Calculated properties

compound & space group & case & theory & remark & E$_{form}$ [eV] \\
\hline
NaInP & C2/m & neutral $\mathrm{V_{Na}}$ defect, 36-atom cell, from the pure elements & HSE06 & doubtful: it includes the strain energy of another functional's geometry & 1.5 \\
Mg$_{3}$Ga & P$\bar{6}$m2 & neutral $\mathrm{H_{i}}$ defect, 48-atom cell, Mg-rich & MS0 & doubtful: it includes the strain energy of another functional's geometry & 0.0 \\
TiW$_{2}$Mo$_{4}$Al & R$\bar{3}$m & neutral $\mathrm{Al_{Ti}}$ defect, 32-atom cell, from the pure elements & r²SCAN & - & 0.6 \\
La$_{2}$ScFeO$_{6}$ & P$\bar{1}$ & neutral $\mathrm{O_{i}}$ defect, 30-atom cell, from the pure elements & HSE06 & not the ground state; doubtful: it includes the strain energy of another functional's geometry & 1.6 \\
WCo$_{3}$Ni$_{4}$ & I4/mmm & neutral $\mathrm{V_{W}}$ defect, 32-atom cell, from the pure elements & r²SCAN & - & 1.3 \\
Ca2Pt7GaP3 & I-4m2 & neutral Pt vacancy (site 1 of 4), 26-atom cell, from the pure elements & r2SCAN+D3(BJ)-ATM+SOC & doubtful: it includes the strain energy of another functional's geometry & 1.2 \\
NbW$_{2}$MoSe$_{8}$ & Cm & neutral $\mathrm{V_{W}}$ defect (site 1 of 2), 24-atom cell, from the pure elements & MACE-MPA-0 (machine-learned potential) & doubtful: it includes the strain energy of another functional's geometry & 3.2 \\
In$_{3}$Al$_{5}$P$_{6}$Sb$_{2}$ & Cm & neutral $\mathrm{V_{Al}}$ defect (site 5 of 5), 48-atom cell, from the pure elements & r²SCAN & - & 4.7 \\
In$_{4}$Ga$_{4}$As$_{3}$Sb$_{5}$ & Pmm2 & neutral $\mathrm{As_{i}}$ defect, 32-atom cell, from the pure elements & PBEsol & - & 1.9 \\
Ta$_{2}$NbWS$_{8}$ & Pmm2 & neutral $\mathrm{W_{Ta}}$ defect (site 2 of 2), 24-atom cell, from the pure elements & rVV10 & - & 0.8 \\
Ta$_{2}$Pt$_{9}$Al & P4/mmm & neutral $\mathrm{C_{i}}$ defect, 24-atom cell, from the pure elements & PET-OMAD-S (machine-learned potential) & - & 2.4 \\
Ca$_{2}$Cu$_{4}$Zn$_{3}$Al & P$\bar{4}$m2 & neutral $\mathrm{V_{Zn}}$ defect (5-fold site), 30-atom cell, from the pure elements & r2SCAN+D3(BJ) & doubtful & 1.1 \\
MgCdZn4S6 & P3m1 & neutral S vacancy (site 1 of 6), 36-atom cell, from the pure elements & r2SCAN+D3(BJ)-ATM & - & 4.3 \\
In5N3P2 & R3m & neutral N vacancy (site 1 of 3), 30-atom cell, from the pure elements & PBEsol & doubtful: it relaxed to a cell whose proportions differ from the given one's by over 8% & 1.3 \\
Y$_{8}$ZnP$_{3}$Te$_{4}$ & R$\bar{3}$m & neutral $\mathrm{V_{Y}}$ defect (next to 3 P and 3 Te), 32-atom cell, from the pure elements & HSE06 & doubtful: it includes the strain energy of another functional's geometry & 3.4 \\
Hf3ZrS5Se3 & P3m1 & neutral S vacancy (site 5 of 5), 36-atom cell, from the pure elements & mBEEF & doubtful: it includes the strain energy of another functional's geometry & 3.7 \\